DFT results

DFT-PBEsol gives MgSc5N6(010) surface [C2/m] (d_slab = 4.7 Å) a workfunction of 3.79 eV.
DFT-PBEsol gives HfZrCS(11-20) surface [R3m] (d_slab = 8.4 Å) a workfunction of 3.54 eV.
DFT-PBEsol predicts that Ti3Se4(110) surface [C2/m] (d_slab = 10.0 Å) has a workfunction of 4.55 eV.
hybrid DFT (HSE06) predicts that a (100)-cut slab of BaRhPdSb2 (~9 Å thick, indexed on the ordered crystal's axes, outermost Rh replaced by Ni) has a workfunction of 3.91 eV.
DFT-PBEsol gives a (100) film of V4Rh5 (about 8 Å thick ({110} on the underlying cubic axes), with Ru for the outermost Rh) a workfunction of 4.06 eV.
HSEsol predicts that Zr4Zn2S(100) surface [C2/m] (d_slab = 8.9 Å) has a workfunction of 3.68 eV.
DFT (r2SCAN) gives the (110) surface of W [Pm-3n] (11.6 Å film) a workfunction of 4.70 eV. When W (bcc, Im-3m) is measured, the work function is 5.3 eV (single crystal, (110) face, thermionic emission).
DFT (r2SCAN) predicts that Hf3Zn2(101) surface [P4/mmm] (d_slab = 9.5 Å) has a workfunction of 4.03 eV.